When rutile TiO2 ((110) film strained 25% of the way to the lattice of SnO2, space group Ima2, the ideal rutile cell's axes a ≤ b) is calculated with DFT (LDA) (remark: the same calculation in r2SCAN+rVV10 missed its lab check; functionals disagree on whether it's polar; the cell is polar, so this may be a frozen ferroelectric's response; its symmetry isn't settled; r2SCAN+rVV10 missed a lab check of how strain shifts anatase's soft mode; undoped rutile TiO2 comes out much too soft), the soft-mode frequency along a is 83 cm-1, the soft-mode frequency along b is 83 cm-1, the soft-mode frequency along c is 44 cm-1, the soft-mode share of the ionic permittivity along a is 0.33, the soft-mode share of the ionic permittivity along b is 0.33 and the soft-mode share of the ionic permittivity along c is 0.79.

We ran DFT-PBEsol on Ca-substituted perovskite SrTiO$_3$ (4 Ca on Sr sites per 8 formula units) (single SQS, (110) film under 0% biaxial strain, space group Pm, pseudocubic axes a ≤ b) (remark: the same calculation in r2SCAN+rVV10 missed its lab check; the perovskite cell's tilts and polarity may come from its cation order; for one orientation of the dopants; the cell is polar, so this may be a frozen ferroelectric's response; r2SCAN+rVV10 missed a lab check of how strain shifts anatase's soft mode; omits the quantum motion that keeps real SrTiO3 non-polar) and found that its soft-mode frequency along a is 40 cm-1, its soft-mode frequency along b is 62 cm-1, its soft-mode frequency along c is 83 cm-1, its soft-mode share of the ionic permittivity along a is 0.79, its soft-mode share of the ionic permittivity along b is 0.12 and its soft-mode share of the ionic permittivity along c is 0.77.